Computed values

crystal  space group  system  method  remark  result
TiPt₄Se₈Te₂  P3m1, No. 156  neutral Cuᵢ, supercell of 45 atoms  TASK  -  density of states within about 0.4 eV of the Fermi energy 0.279 states/eV per atom; DOS spin polarization near EF 32.94 %; net μ_spin per cell 1.181 μB; largest on-site spin moment 0.552 μB
FrAlGe  P4/nmm, No. 129  Si_Ge, substitution level 1/8  r2SCAN  doubtful  density of states within about 0.4 eV of the Fermi energy 0.144 states/eV per atom
In₃N₂As  P3m1, No. 156  S_N (site 1 of 2), substitution level 1/8  vdW-DF-cx  -  density of states within about 0.4 eV of the Fermi energy 0.157 states/eV per atom
IrSn  P3̄m1, No. 164  Lu_Ir, substitution level 1/18  optPBE-vdW  -  density of states within about 0.4 eV of the Fermi energy 0.441 states/eV per atom
AgSbH6  Fm-3m  -  r2SCAN  -  density of states within about 0.4 eV of the Fermi energy 0.127 states/eV per atom
Mn6B2Si  Immm  -  r2SCAN+rVV10  -  density of states within about 0.4 eV of the Fermi energy 1.010 states/eV per atom
MgHf₄S₈  C2/m, No. 12  neutral V_Hf (site 1 of 2), supercell of 26 atoms  LDA  -  density of states within about 0.4 eV of the Fermi energy 0.036 states/eV per atom
Sc₆O  P3̄1m, No. 162  -  WC  -  density of states within about 0.4 eV of the Fermi energy 1.436 states/eV per atom
Ti₅Mn₃In  Imm2, No. 44  -  BEEF-vdW  -  density of states within about 0.4 eV of the Fermi energy 1.005 states/eV per atom
AlB2-type zirconium diboride  P6/mmm, No. 191  Co_Zr, substitution level 1/8  LDA  -  density of states within about 0.4 eV of the Fermi energy 0.247 states/eV per atom; DOS spin polarization near EF -16.95 %; net μ_spin per cell 1.233 μB; largest on-site spin moment 1.038 μB
V₅S₄  I4/m, No. 87  I_S, substitution level 1/12  LDA  -  density of states within about 0.4 eV of the Fermi energy 0.714 states/eV per atom
AgAl4  I4/mmm  Cd substituting for Ag, 1 in 5  r2SCAN  doubtful  density of states within about 0.4 eV of the Fermi energy 0.330 states/eV per atom
SrAgCuGe₂  I4̄m2, No. 119  -  HSE06  -  density of states within about 0.4 eV of the Fermi energy 0.273 states/eV per atom
La2Ag2Sn3  P21/m  -  LDA  -  density of states within about 0.4 eV of the Fermi energy 0.314 states/eV per atom
La₃Ag₃In  P1̄, No. 2  neutral Bᵢ, supercell of 28 atoms  SG4  -  density of states within about 0.4 eV of the Fermi energy 1.001 states/eV per atom
Zr₃AlO  Cmcm, No. 63  neutral V_Zr (15-fold site), supercell of 30 atoms  EV93  -  density of states within about 0.4 eV of the Fermi energy 0.654 states/eV per atom